Relaxed structures from a DFT study of interstitial H near the interface of Si4O5N2 on Si(001)

They can include metastable forms and reference structures, such as a clean host or a free molecule. Learned potentials proposed many of the starting structures, and made any amorphous part.

A periodic cell (H13N44O108Si308, charge +1), relaxed in HSE06:
473
Lattice="11.5491 11.5491 0 -11.5491 11.5491 0 -0.5436 -0.5228 28.8671" pbc="T T T"
O -0.636 7.278 0.162
O -0.633 18.834 0.164
O -8.247 11.317 0.347
O 3.302 11.318 0.349
O -11.158 11.353 0.331
O 0.39 11.352 0.331
Si -1.25 11.417 0.526
Si 10.3 11.418 0.523
Si -2.248 3.83 0.576
O 5.15 6.029 0.618
Si -6.607 11.246 0.635
Si 4.942 11.248 0.638
Si -2.248 15.38 0.579
O 5.155 17.579 0.615
Si 2.196 3.561 0.665
Si -6.974 7.537 0.678
Si 4.575 7.538 0.681
Si 2.195 15.114 0.665
Si -6.367 14.838 0.834
Si 5.182 14.84 0.835
Si -2.076 7.443 1.001
Si 2.276 7.583 1.044
Si -2.073 18.995 1.003
Si 2.275 19.132 1.042
Si -9.704 11.35 1.14
Si 1.844 11.351 1.141
Si -1.984 13.336 1.833
Si 9.564 13.336 1.832
O -5.992 8.075 1.86
O 5.555 8.073 1.865
Si 1.797 5.521 2.045
Si -1.994 9.572 1.974
Si 9.556 9.575 1.975
Si 1.795 17.072 2.046
Si -6.066 13.007 2.14
Si 5.483 13.009 2.141
Si -6.082 16.785 2.056
Si 5.468 16.786 2.055
Si -2.168 5.513 2.23
Si -9.706 13.377 2.245
Si 1.842 13.379 2.244
Si -2.17 17.064 2.231
Si -6.015 9.664 2.303
Si 5.534 9.664 2.305
Si 1.816 9.422 2.398
Si 1.816 20.971 2.397
Si -3.968 13.269 3.271
Si 7.581 13.269 3.272
Si -0.191 1.859 3.424
Si -4.155 5.6 3.426
Si -0.148 5.556 3.438
Si -3.932 9.649 3.4
Si 7.618 9.65 3.4
Si -0.19 13.409 3.425
Si -4.156 17.15 3.427
Si -0.149 17.106 3.439
Si 3.648 5.559 3.523
Si -0.211 9.452 3.529
Si 3.648 17.109 3.522
Si -0.211 21.002 3.529
Si -7.848 13.272 3.642
Si 3.7 13.273 3.642
Si -7.861 9.566 3.753
Si 3.688 9.566 3.754
Si -4.05 7.607 4.712
Si 7.499 7.607 4.713
Si -4.052 15.196 4.744
Si 7.497 15.195 4.743
Si -0.194 7.495 4.822
Si -0.186 11.448 4.792
Si 11.364 11.447 4.793
Si -3.967 11.482 4.825
Si 7.582 11.483 4.826
Si -0.195 19.045 4.823
Si -0.171 3.702 4.87
Si 3.698 7.513 4.885
Si -7.849 15.232 4.927
Si 3.7 15.234 4.926
Si -0.172 15.252 4.871
Si 3.697 19.062 4.885
Si -7.908 11.448 5.062
Si 3.641 11.449 5.062
Si -2.143 7.53 6.142
Si -2.144 19.08 6.143
Si -2.136 3.698 6.169
Si 1.747 3.682 6.244
Si 1.735 7.533 6.194
Si -5.908 7.555 6.19
Si 5.641 7.555 6.191
Si -5.891 11.426 6.227
Si -2.073 11.444 6.197
Si 5.658 11.426 6.227
Si 9.476 11.443 6.198
Si -5.904 15.22 6.223
Si -2.136 15.248 6.17
Si 1.747 15.232 6.244
Si 5.645 15.22 6.222
Si 1.735 19.082 6.194
Si -9.882 11.435 6.261
Si 1.667 11.436 6.261
Si -2.13 5.628 7.543
Si -2.105 9.479 7.511
Si 1.71 9.475 7.538
Si 9.444 9.478 7.513
Si -2.131 17.177 7.545
Si 1.709 21.024 7.54
Si 1.722 1.78 7.619
Si -5.901 5.626 7.556
Si 1.746 5.628 7.582
Si -5.932 9.482 7.556
Si 5.618 9.482 7.556
Si -5.924 13.315 7.598
Si -2.097 13.342 7.577
Si 1.723 13.331 7.619
Si 5.625 13.315 7.598
Si 9.453 13.341 7.577
Si -5.901 17.176 7.557
Si 1.745 17.177 7.583
Si -4.016 5.63 8.949
Si -0.195 5.633 8.925
Si 3.698 5.633 8.918
Si -7.9 9.498 8.873
Si -4.01 9.491 8.91
Si -0.192 9.488 8.902
Si 3.649 9.498 8.871
Si 7.539 9.491 8.912
Si -7.87 13.302 8.924
Si -4.015 13.31 8.947
Si 3.68 13.304 8.924
Si 7.535 13.307 8.947
Si -0.196 17.183 8.926
Si 3.699 17.183 8.917
Si -0.192 21.036 8.904
Si -0.187 1.78 8.962
Si -0.187 13.331 8.961
Si -4.016 17.181 8.951
Si -0.176 -0.16 10.313
Si -4.028 3.683 10.274
Si -0.174 3.7 10.293
Si -7.89 7.598 10.253
Si -4.019 7.583 10.277
Si -0.173 7.589 10.267
Si 3.66 7.599 10.253
Si 7.531 7.584 10.281
Si -7.891 11.382 10.287
Si -4.026 11.39 10.32
Si -0.175 11.389 10.31
Si 3.66 11.382 10.285
Si 7.524 11.39 10.323
Si -7.864 15.227 10.261
Si -4.03 15.234 10.277
Si -0.175 15.249 10.293
Si 3.686 15.229 10.261
Si -0.175 19.138 10.271
Si -2.112 3.645 11.611
Si 1.771 3.659 11.633
Si -2.086 7.611 11.62
Si 1.745 7.563 11.648
Si -5.966 7.665 11.605
Si 5.581 7.665 11.607
Si -5.953 15.239 11.63
Si -2.113 15.198 11.612
Si 1.771 15.213 11.63
Si 5.601 15.237 11.627
Si 1.746 19.111 11.649
Si -2.087 19.16 11.625
Si -9.789 11.381 11.687
Si -5.984 11.393 11.662
Si -2.094 11.399 11.678
Si 1.762 11.381 11.682
Si 5.565 11.391 11.663
Si 9.456 11.395 11.683
Si -2.066 5.618 12.83
Si -6.012 5.701 12.841
Si 5.535 5.702 12.845
Si -2.068 17.167 12.835
Si 1.762 5.591 12.954
Si -5.985 13.312 13.015
Si -2.106 13.316 13.049
Si 1.746 13.309 13.05
Si 5.564 13.312 13.014
Si 1.755 17.14 12.956
Si -2.105 1.765 13.051
Si 1.743 1.76 13.058
Si -9.75 9.462 13.075
Si -5.937 9.526 13.108
Si -2.103 9.496 13.065
Si 1.804 9.464 13.074
Si 5.616 9.525 13.11
Si 9.447 9.495 13.074
Si -4.028 5.777 14.03
Si -4.034 17.331 14.029
Si -0.211 5.426 14.233
Si -0.214 16.991 14.241
Si 3.691 5.681 14.31
Si 3.695 17.223 14.3
Si -0.188 1.708 14.439
Si -0.156 9.432 14.387
Si -4.066 13.282 14.374
Si -0.183 13.268 14.428
Si 7.483 13.277 14.374
Si -7.878 13.364 14.43
Si 3.671 13.366 14.425
Si -0.153 20.967 14.394
Si -7.84 9.462 14.52
Si 3.711 9.465 14.523
Si -3.991 9.64 14.505
Si 7.555 9.627 14.513
Si -4.229 3.866 15.275
Si -4.222 15.418 15.274
Si -0.102 7.361 15.497
Si -0.13 18.911 15.524
Si 7.53 7.545 15.581
Si -4.05 7.56 15.577
Si 3.609 3.811 15.738
Si 3.596 15.359 15.735
Si -0.268 3.617 15.832
Si -11.737 11.311 15.805
Si -0.186 11.324 15.797
Si -7.822 11.452 15.808
Si 3.731 11.457 15.806
Si -0.27 15.169 15.824
Si -7.823 7.472 15.861
Si 3.744 7.482 15.876
Si -3.935 11.542 16.052
Si 7.621 11.541 16.051
Si -2.495 3.854 16.737
Si -2.073 7.036 16.682
Si -2.487 15.412 16.739
Si -5.928 15.994 16.787
Si 5.608 15.986 16.785
Si -2.068 18.625 16.772
Si -5.787 6.785 16.936
Si 5.789 6.794 16.947
Si 1.699 6.868 16.921
Si 1.681 18.42 16.918
Si -9.807 11.739 17.015
Si 1.744 11.738 17.012
H -9.827 13.239 17.012
H 1.717 13.237 17.018
Si 1.706 4.361 17.062
Si 1.693 15.92 17.056
Si -5.981 11.51 17.301
Si 5.574 11.52 17.299
N -2.267 5.444 17.422
N -2.262 16.974 17.415
Si -1.873 11.517 17.459
Si 9.678 11.506 17.471
O -3.253 2.771 17.775
O -3.256 14.296 17.75
O 1.293 7.835 18.238
O -6.192 10.109 18.194
O 5.361 10.121 18.19
O 1.377 19.378 18.223
H -0.586 7.832 18.313
O -5.513 15.491 18.328
O 6.036 15.501 18.331
N -1.598 7.655 18.423
O -2.044 10.204 18.428
O 9.463 10.23 18.448
N -5.906 12.889 18.418
N 5.637 12.899 18.42
N -1.792 19.181 18.407
O -1.307 1.111 18.528
O -5.248 6.958 18.489
O 6.294 6.971 18.501
O -1.321 12.648 18.54
O 1.977 15.255 18.539
O 1.978 3.715 18.553
Si -4.652 14.139 18.587
Si 6.889 14.145 18.597
Si -1.818 5.952 18.954
Si -1.855 17.558 18.95
Si 1.846 11.501 19.347
Si -9.705 11.491 19.35
Si -2.168 20.486 19.415
O -0.384 5.444 19.463
O -8.136 8.661 19.548
O 3.413 8.665 19.498
Si -2.17 8.99 19.467
Si -7.131 9.934 19.531
Si 4.429 9.944 19.527
O -0.425 16.999 19.465
N -7.99 11.439 19.6
N 3.557 11.444 19.602
Si 1.821 8.375 19.686
Si 1.805 19.915 19.678
Si -7.008 12.86 19.784
Si 4.533 12.871 19.788
N 1.048 1.484 19.941
Si -4.424 7.045 19.875
N 1.043 13.033 19.938
Si -4.409 18.611 19.886
Si -0.677 1.311 20.03
Si 1.93 3.027 20.026
N -3.746 8.65 19.976
N 7.797 8.667 20.013
N -10.359 9.985 20.041
Si -0.68 12.865 20.034
Si 1.918 14.591 20.021
N -3.031 5.963 20.109
N 1.195 9.983 20.05
O -4.141 13.848 20.084
O 7.399 13.856 20.094
N -3.066 17.476 20.13
N -8.061 14.059 20.568
N 3.474 14.068 20.566
O 1.377 7.098 20.671
O 1.355 18.649 20.674
O -1.172 20.575 20.744
Si 0.473 5.695 20.837
O -1.164 9.036 20.766
O -6.136 9.679 20.781
O 5.4 9.694 20.79
O -3.99 11.229 20.787
O 7.542 11.241 20.826
Si 0.438 17.254 20.819
O -1.395 2.484 20.896
H -5.409 6.818 20.929
H 6.136 6.838 20.929
O -0.932 11.53 20.901
O 10.616 11.534 20.901
O -1.397 14.029 20.904
O 1.336 4.288 20.976
Si -4.544 9.735 21.05
O 1.318 15.845 20.961
Si 7.002 9.735 21.071
Si -0.072 10.204 21.195
Si -4.498 12.724 21.214
Si 7.039 12.733 21.23
Si -0.094 21.734 21.173
N -6.176 12.692 21.327
N 5.36 12.712 21.333
Si -2.517 5.662 21.738
Si -2.538 17.195 21.738
N -0.785 5.893 22.027
N -0.803 17.428 22.033
H -8.633 12.046 22.078
H 2.9 12.065 22.082
Si -7.661 13.142 22.069
Si 3.875 13.158 22.071
O -2.902 4.163 22.178
O -2.913 15.696 22.214
Si -2.295 2.669 22.257
Si -2.296 14.211 22.267
O -3.554 13.189 22.434
O 7.985 13.219 22.444
O -3.468 6.699 22.53
O -4.231 9.25 22.569
O 7.289 9.255 22.6
O -3.471 18.233 22.559
O -10.999 10.362 22.659
O 0.561 10.376 22.676
Si -4.333 7.812 23.316
Si 7.211 7.806 23.323
O -5.918 7.438 23.366
O 5.625 7.42 23.378
O -1.398 2.452 23.572
O -7.585 13.578 23.636
O 3.956 13.59 23.64
O -1.393 13.977 23.574
Si -0.588 6.173 23.729
H 1.238 16.273 23.741
Si -0.597 17.716 23.726
H 1.196 4.677 23.765
O -0.742 7.751 24.089
O -0.754 19.297 24.089
Si -10.543 10.889 24.153
Si 1.016 10.896 24.179
N 0.851 5.454 24.312
O -8.321 8.087 24.343
N 0.847 17.007 24.314
H -4.47 4.363 24.354
O -1.926 5.549 24.422
O 3.227 8.085 24.351
O -9.044 11.497 24.361
O 2.515 11.498 24.373
H -4.478 15.928 24.354
O -1.919 17.091 24.447
O 0.039 0.549 24.596
O 0.047 12.098 24.627
Si -6.843 7.511 24.697
Si 4.706 7.509 24.706
Si -1.068 1.662 24.943
N -3.726 7.752 24.912
Si -7.964 12.587 24.913
Si 3.59 12.597 24.919
N -3.73 19.3 24.922
Si -1.068 13.21 24.956
N 0.884 9.487 25.133
N 0.881 21.035 25.122
N -4.44 4.954 25.17
N -4.441 16.505 25.18
Si -3.171 6.092 25.314
Si -3.171 17.643 25.32
O -6.936 6.026 25.372
O 4.606 6.029 25.393
Si -0.636 8.758 25.366
O -6.643 11.804 25.425
O 4.913 11.819 25.429
Si -0.64 20.305 25.359
Si -9.354 8.497 25.546
O -1.763 9.905 25.467
O 9.787 9.908 25.465
Si 2.197 8.494 25.555
O -2.337 12.459 25.62
O 9.213 12.462 25.612
N -6.176 8.615 25.834
N 5.372 8.62 25.837
O -0.538 2.768 25.982
Si 1.343 5.539 25.969
Si -4.496 8.832 26.041
Si 7.052 8.834 26.044
N -4.281 10.552 26.038
N 7.269 10.556 26.043
O -0.549 14.324 25.99
Si 1.341 17.094 25.966
O -8.502 13.51 26.125
O 3.044 13.515 26.13
Si -5.811 5.146 26.174
O 1.798 7.067 26.211
Si -5.81 16.696 26.184
O 1.804 18.621 26.21
Si -2.652 11.011 26.271
Si 8.898 11.014 26.267
O 2.472 4.463 26.392
O 2.474 16.021 26.393
O -0.651 7.907 26.732
O -8.593 9.366 26.662
O 2.954 9.36 26.674
Si -5.63 11.462 26.664
Si 5.922 11.467 26.668
O -0.65 19.462 26.731
N -6.45 15.227 26.808
N 5.099 15.23 26.806
N -2.672 6.165 26.931
N -2.674 17.719 26.939
N -0.003 5.242 27.007
Si -8.144 14.839 27.018
Si 3.404 14.847 27.02
N -0.001 16.799 27.009
Si -7.102 9.094 27.188
Si 4.45 9.097 27.193
O -5.086 12.844 27.308
O 6.468 12.848 27.315
Si -0.402 3.603 27.354
O -5.244 6.033 27.419
Si -1.085 6.505 27.428
Si -0.403 15.162 27.358
O -5.244 17.578 27.433
Si -1.086 18.061 27.429
O -4.088 8.377 27.549
O 7.453 8.381 27.556
Si -3.912 6.795 27.943
N -6.459 10.533 27.892
N 5.089 10.538 27.894
O -2.33 11.011 27.862
O 9.223 11.019 27.858
Si -5.48 14.298 27.942
Si 6.068 14.302 27.944
Si -3.914 18.349 27.949
O 0.709 2.837 28.225
O -7.18 7.892 28.246
O 0.711 14.391 28.222
O -1.679 3.578 28.308
O 4.376 7.896 28.252
O -1.673 15.14 28.32
O -4.129 3.429 28.51
O -4.124 14.967 28.506
H 1.215 7.289 28.552
H 1.217 18.839 28.55
N -8.365 14.541 28.732
N 3.184 14.547 28.734

A periodic cell (H13N44O108Si308, net moment 1 μB), relaxed in HSE06:
473
Lattice="11.5491 11.5491 0 -11.5491 11.5491 0 -0.5436 -0.5228 28.8671" pbc="T T T"
O -0.635 7.281 0.163
O -0.636 18.83 0.163
O -8.249 11.319 0.348
O 3.3 11.319 0.348
O -11.159 11.354 0.331
O 0.39 11.353 0.33
Si -1.251 11.418 0.522
Si 10.298 11.417 0.525
Si -2.249 3.829 0.575
O 5.149 6.03 0.616
Si -6.608 11.246 0.636
Si 4.941 11.248 0.635
Si -2.25 15.379 0.577
O 5.149 17.578 0.615
Si 2.196 3.564 0.666
Si -6.977 7.538 0.679
Si 4.573 7.539 0.679
Si 2.194 15.113 0.664
Si -6.366 14.839 0.835
Si 5.18 14.839 0.833
Si -2.076 7.445 1.002
Si 2.274 7.587 1.042
Si -2.076 18.995 1.002
Si 2.273 19.134 1.042
Si -9.706 11.352 1.14
Si 1.843 11.352 1.14
Si -1.985 13.336 1.832
Si 9.564 13.336 1.832
O -5.995 8.073 1.863
O 5.554 8.075 1.862
Si 1.795 5.525 2.042
Si -1.994 9.574 1.973
Si 9.555 9.573 1.975
Si 1.795 17.072 2.042
Si -6.066 13.008 2.14
Si 5.483 13.009 2.139
Si -6.083 16.787 2.054
Si 5.466 16.785 2.053
Si -2.169 5.513 2.228
Si -9.707 13.379 2.245
Si 1.842 13.38 2.244
Si -2.171 17.064 2.229
Si -6.016 9.664 2.303
Si 5.533 9.666 2.302
Si 1.816 9.425 2.398
Si 1.815 20.973 2.397
Si -3.968 13.27 3.27
Si 7.581 13.27 3.27
Si -0.191 1.861 3.424
Si -4.155 5.601 3.423
Si -0.148 5.559 3.435
Si -3.932 9.651 3.398
Si 7.617 9.652 3.399
Si -0.191 13.41 3.423
Si -0.149 17.107 3.435
Si -4.157 17.152 3.424
Si 3.646 5.563 3.52
Si -0.211 9.455 3.528
Si 3.648 17.111 3.52
Si -0.211 21.003 3.529
Si -7.849 13.274 3.641
Si 3.7 13.274 3.64
Si -7.862 9.568 3.753
Si 3.689 9.57 3.753
Si -4.049 7.608 4.709
Si 7.498 7.609 4.71
Si -4.053 15.198 4.741
Si 7.498 15.198 4.741
Si -0.193 7.497 4.819
Si 11.364 11.45 4.792
Si -3.967 11.484 4.824
Si -0.185 11.45 4.791
Si 7.582 11.485 4.824
Si -0.194 19.045 4.82
Si -0.17 3.706 4.867
Si 3.696 7.516 4.882
Si -7.851 15.237 4.923
Si 3.701 15.236 4.923
Si -0.171 15.254 4.867
Si 3.698 19.063 4.883
Si -7.907 11.45 5.062
Si 3.643 11.452 5.062
Si -2.141 7.532 6.139
Si -2.143 19.081 6.139
Si -2.133 3.704 6.165
Si 1.746 3.686 6.242
Si 1.735 7.536 6.192
Si -5.907 7.557 6.187
Si 5.639 7.557 6.187
Si -5.891 11.428 6.226
Si -2.072 11.447 6.196
Si 5.66 11.431 6.228
Si 9.477 11.446 6.196
Si -5.908 15.227 6.217
Si 1.747 15.236 6.239
Si 5.646 15.224 6.219
Si -2.136 15.251 6.165
Si 1.735 19.084 6.191
Si -9.882 11.438 6.26
Si 1.667 11.438 6.259
Si -2.127 5.632 7.543
Si -2.102 9.479 7.508
Si 1.71 9.478 7.538
Si 9.444 9.479 7.509
Si -2.13 17.18 7.541
Si 1.71 21.025 7.536
Si 1.723 1.785 7.618
Si -5.9 5.629 7.554
Si 1.746 5.631 7.582
Si -5.929 9.482 7.553
Si 5.616 9.483 7.551
Si -5.929 13.323 7.591
Si -2.097 13.347 7.572
Si 1.724 13.335 7.613
Si 5.631 13.323 7.598
Si 9.459 13.348 7.57
Si -5.903 17.179 7.554
Si 1.746 17.18 7.581
Si -4.014 5.634 8.947
Si -0.193 5.637 8.928
Si 3.697 5.638 8.918
Si -7.899 9.499 8.867
Si -4.005 9.489 8.905
Si -0.191 9.49 8.903
Si 3.65 9.501 8.87
Si 7.537 9.49 8.903
Si -7.871 13.308 8.923
Si -4.02 13.321 8.934
Si 3.681 13.31 8.917
Si 7.546 13.323 8.941
Si -4.016 17.184 8.944
Si -0.195 17.186 8.923
Si 3.7 17.187 8.914
Si -0.191 21.038 8.9
Si -0.185 1.786 8.962
Si -0.185 13.336 8.955
Si -0.174 -0.158 10.307
Si -4.015 3.695 10.281
Si -0.171 3.704 10.297
Si -7.888 7.601 10.25
Si -4.013 7.583 10.278
Si -0.172 7.594 10.273
Si 3.659 7.603 10.255
Si 7.53 7.584 10.276
Si -7.889 11.383 10.279
Si -4.031 11.4 10.296
Si -0.175 11.397 10.305
Si 3.661 11.39 10.277
Si 7.53 11.397 10.298
Si -7.865 15.232 10.263
Si -4.031 15.24 10.271
Si 3.689 15.233 10.257
Si -0.173 15.252 10.29
Si -0.174 19.142 10.268
Si -2.1 3.664 11.628
Si 1.772 3.666 11.639
Si -2.084 7.611 11.628
Si -5.964 7.667 11.602
Si 5.583 7.663 11.604
Si -5.978 11.387 11.647
Si 5.58 11.412 11.637
Si -5.952 15.243 11.628
Si -2.114 15.206 11.605
Si 1.774 15.217 11.628
Si 5.605 15.243 11.621
Si 1.748 19.114 11.646
Si -2.088 19.163 11.62
Si 1.747 7.571 11.656
Si -9.785 11.38 11.68
Si -2.107 11.422 11.652
Si 1.764 11.389 11.678
Si 9.451 11.392 11.666
Si -6.002 5.703 12.836
Si -2.066 17.172 12.83
Si -2.034 5.631 12.87
Si 5.527 5.702 12.854
Si -2.115 1.756 13.034
Si 1.763 5.597 12.966
Si -2.131 9.528 13.03
Si -5.974 13.303 12.996
Si -2.109 13.326 13.041
Si 1.748 13.316 13.049
Si 5.57 13.32 13.008
Si 1.76 17.145 12.954
Si -9.748 9.464 13.074
Si -5.935 9.528 13.104
Si 1.801 9.478 13.075
Si 9.448 9.499 13.068
Si 5.639 9.551 13.071
Si -9.8 13.305 13.052
Si -4.023 5.782 14.03
Si -4.033 17.329 14.024
Si -0.211 16.997 14.237
Si -0.172 5.452 14.293
Si 3.683 5.675 14.325
Si -0.198 9.468 14.34
Si 3.702 17.229 14.295
Si -0.199 1.678 14.406
Si -7.859 13.342 14.41
Si -4.068 13.28 14.371
Si -0.188 13.282 14.421
Si 7.483 13.281 14.377
Si 3.677 13.376 14.421
Si -0.154 20.964 14.389
Si -7.837 9.457 14.517
Si 3.755 9.493 14.478
Si -3.997 9.632 14.505
Si 7.557 9.631 14.506
Si -4.221 3.871 15.277
Si -4.22 15.417 15.272
Si -0.164 7.434 15.498
Si -0.123 18.913 15.523
Si -4.022 7.548 15.576
Si -4.012 19.094 15.572
Si 3.638 3.779 15.724
Si 3.606 15.367 15.73
Si -0.302 3.564 15.806
Si 3.799 7.513 15.824
Si -11.739 11.303 15.802
Si -0.194 11.346 15.785
Si -7.818 11.444 15.808
Si 3.731 11.469 15.8
Si -0.268 15.178 15.819
Si -7.809 7.471 15.861
Si -3.935 11.542 16.05
Si 7.616 11.54 16.054
Si -2.493 3.869 16.749
H 1.742 9.448 16.657
Si -2.486 15.41 16.738
Si -2.073 7.094 16.775
Si 1.701 7.95 16.773
Si -5.922 15.995 16.79
Si 5.616 15.997 16.783
Si -2.063 18.624 16.767
Si -5.765 6.798 16.937
Si 5.802 6.797 16.946
Si 1.693 18.422 16.913
Si 1.692 4.103 17.015
Si -9.807 11.712 17.018
Si 1.739 11.765 17
H -9.839 13.213 16.991
H 1.73 13.27 17.019
Si 1.7 15.922 17.051
Si -5.98 11.51 17.309
Si 5.566 11.517 17.305
N -2.232 5.434 17.41
N -2.264 16.974 17.412
Si -1.873 11.52 17.463
Si 9.675 11.505 17.472
O -3.256 2.764 17.77
O -3.26 14.301 17.752
O -6.194 10.113 18.203
O 5.347 10.121 18.202
O 1.391 19.375 18.223
O -5.511 15.493 18.332
O 6.031 15.5 18.327
N -1.783 7.644 18.406
O 1.381 7.697 18.351
O -2.075 10.236 18.438
O 9.469 10.225 18.446
N -5.911 12.891 18.427
N 5.64 12.899 18.423
N -1.793 19.18 18.403
O -1.308 1.102 18.537
O 1.989 3.587 18.542
O -5.244 6.973 18.489
O 6.303 6.979 18.499
O -1.313 12.667 18.529
O 1.979 15.274 18.541
Si -4.653 14.139 18.593
Si 6.891 14.15 18.598
Si -1.829 6.02 18.948
Si -1.857 17.558 18.947
Si 1.84 11.499 19.344
Si -2.162 8.949 19.411
Si -9.707 11.482 19.362
Si -2.164 20.483 19.414
O -0.407 5.465 19.478
Si -7.121 9.936 19.548
O -0.428 17 19.465
O -8.129 8.662 19.563
O 3.418 8.676 19.579
Si 4.424 9.952 19.552
N -7.991 11.438 19.61
N 3.554 11.454 19.604
Si 1.815 19.91 19.68
Si 1.82 8.357 19.753
Si -7.012 12.86 19.797
Si 4.532 12.876 19.786
Si -4.398 7.065 19.873
N 1.044 13.042 19.932
Si -4.407 18.619 19.886
Si -0.689 1.291 20.045
N 1.037 1.451 19.974
N -3.746 8.671 20.007
N 7.801 8.673 20.017
N -10.358 9.974 20.047
Si -0.68 12.872 20.028
Si 1.918 14.594 20.016
Si 1.916 2.997 20.052
N -3.05 5.934 20.121
N 1.197 9.991 20.06
O -4.14 13.85 20.09
O 7.394 13.863 20.099
N -3.066 17.481 20.129
N -8.073 14.045 20.595
N 3.475 14.076 20.565
O -1.173 9.038 20.745
O 1.359 18.645 20.674
O -1.167 20.557 20.744
Si 0.454 5.703 20.834
O 1.367 7.108 20.769
O -6.134 9.705 20.804
O 5.413 9.718 20.806
O -3.985 11.238 20.824
O 7.552 11.25 20.825
Si 0.44 17.253 20.816
O -1.406 2.463 20.911
H -5.399 6.837 20.918
H 6.138 6.846 20.928
O -0.932 11.545 20.901
O 10.596 11.509 20.908
O -1.398 14.039 20.901
O 1.326 4.284 20.954
O 1.316 15.845 20.963
Si -4.534 9.737 21.071
Si 7.013 9.746 21.074
Si -0.097 10.198 21.177
Si -4.495 12.729 21.227
Si 7.035 12.738 21.231
Si -0.095 21.721 21.176
N -6.173 12.702 21.337
N 5.357 12.714 21.334
Si -2.532 5.645 21.73
Si -2.536 17.2 21.735
N -0.799 5.866 22.041
N -0.801 17.431 22.033
H -8.612 12.021 22.101
H 2.89 12.072 22.079
Si -7.658 13.132 22.084
Si 3.87 13.161 22.066
O -2.913 4.151 22.209
O -2.908 15.704 22.218
Si -2.305 2.663 22.269
Si -2.292 14.218 22.265
O -3.556 13.21 22.447
O 7.973 13.213 22.456
O -3.463 6.68 22.56
O -4.243 9.252 22.6
O 7.303 9.261 22.604
O -3.466 18.237 22.562
O -11.001 10.357 22.665
O 0.534 10.37 22.672
Si -4.332 7.803 23.319
Si 7.215 7.811 23.321
O -5.919 7.423 23.375
O 5.629 7.427 23.376
O -1.401 2.436 23.579
O -7.591 13.577 23.65
O 3.949 13.587 23.639
O -1.387 13.983 23.573
H 1.252 4.733 23.739
Si -0.598 6.16 23.729
H 1.251 16.289 23.731
Si -0.598 17.717 23.724
O -0.757 7.742 24.09
O -0.758 19.297 24.088
Si -10.545 10.883 24.158
Si 1.004 10.886 24.162
N 0.848 5.455 24.319
O -8.323 8.082 24.349
N 0.846 17.008 24.314
H -4.475 4.372 24.354
O 3.225 8.081 24.35
O -9.047 11.491 24.375
O 2.506 11.491 24.366
H -4.476 15.926 24.351
O -1.915 5.536 24.458
O -1.916 17.091 24.452
O 0.036 0.539 24.61
O 0.045 12.093 24.628
Si -6.843 7.508 24.7
Si 4.706 7.508 24.701
N -3.73 7.746 24.923
Si -7.968 12.583 24.922
Si 3.581 12.589 24.912
Si -1.068 13.207 24.95
N -3.731 19.299 24.924
Si -1.069 1.656 24.95
N 0.879 9.479 25.126
N 0.879 21.029 25.127
N -4.441 4.95 25.18
N -4.44 16.501 25.178
Si -3.172 6.089 25.32
Si -3.172 17.642 25.318
O -6.941 6.026 25.386
O 4.609 6.026 25.386
Si -0.642 8.75 25.359
O -6.646 11.802 25.432
O 4.905 11.811 25.424
Si -0.642 20.302 25.36
O -1.764 9.902 25.468
O 9.784 9.903 25.471
Si -9.356 8.492 25.551
Si 2.193 8.491 25.551
O -2.34 12.458 25.614
O 9.212 12.459 25.624
N -6.178 8.616 25.837
N 5.369 8.617 25.837
O -0.537 2.762 25.988
Si 1.341 5.54 25.969
Si -4.498 8.829 26.043
Si 7.05 8.832 26.044
N -4.282 10.551 26.043
N 7.265 10.553 26.042
O -0.55 14.317 25.99
Si 1.34 17.09 25.966
O -8.505 13.505 26.137
O 3.042 13.507 26.129
Si -5.812 5.145 26.179
O 1.804 7.066 26.22
Si -5.811 16.694 26.18
O 1.804 18.616 26.218
Si -2.653 11.01 26.267
Si 8.895 11.01 26.271
O 2.472 4.465 26.396
O 2.47 16.014 26.392
O -0.653 7.906 26.731
O -8.597 9.362 26.668
O 2.95 9.362 26.668
Si -5.63 11.46 26.666
Si 5.917 11.464 26.662
O -0.652 19.456 26.732
N -6.451 15.226 26.808
N 5.096 15.226 26.807
N -2.677 6.164 26.942
N -2.677 17.716 26.939
N -0.004 5.243 27.01
Si -8.146 14.84 27.02
Si 3.401 14.84 27.016
N -0.004 16.794 27.008
Si -7.103 9.094 27.189
Si 4.445 9.096 27.189
O -5.087 12.843 27.312
O 6.462 12.845 27.31
Si -0.403 3.604 27.354
O -5.248 6.028 27.43
Si -1.089 6.505 27.428
Si -0.405 15.157 27.355
O -5.247 17.577 27.43
Si -1.089 18.055 27.428
O -4.098 8.378 27.556
O 7.45 8.379 27.557
Si -3.917 6.796 27.948
N -6.461 10.533 27.895
N 5.086 10.537 27.891
O -2.329 11.015 27.859
O 9.216 11.011 27.863
Si -5.481 14.298 27.941
Si 6.066 14.299 27.941
Si -3.917 18.347 27.948
O 0.709 2.838 28.227
O -7.18 7.894 28.25
O 4.371 7.897 28.25
O 0.707 14.388 28.224
O -1.678 3.578 28.31
O -1.676 15.137 28.318
O -4.129 3.421 28.508
O -4.127 14.969 28.506
H 1.214 7.297 28.551
H 1.215 18.843 28.551
N -8.366 14.544 28.735
N 3.182 14.543 28.731
